Calculated properties

PET-OMat-S (machine-learned potential) run on rhombohedral PbMgSSe in R3m, #160, -1.2% uniaxial deformation along [0001] finished: strain energy E_s = 0.777 meV/atom, applied uniaxial stress (σ > 0 for tension) = -0.857 GPa